In experiments on SrSO4 (celestite, Pnma), the shear modulus is 21.4 GPa (isotropic polycrystal average), the Poisson's ratio is 0.38 (isotropic polycrystalline average), the density is 4 g/cm³ (specific gravity) and the bulk modulus is 82.5 GPa (isotropic polycrystal average). DFT-r2SCAN predicts that SrSO4 (I41/a) has a modulus of rigidity (G) of 30.7 GPa, an elastic modulus of 81.8 GPa, a Poisson's coefficient ν of 0.33, a density ρ of 3.98 g/cm³, a bulk modulus (K) of 81.0 GPa and a universal anisotropy index A^U of 1.6. DFT-r2SCAN gives rhombohedral CaMgPd4Sn2 (R-3m) a modulus of rigidity (G) of 33.2 GPa, an elastic modulus of 87.1 GPa, a Poisson's coefficient ν of 0.31, a density ρ of 8.23 g/cm³, a bulk modulus (K) of 61.0 GPa and a universal anisotropy index A^U of 2.0.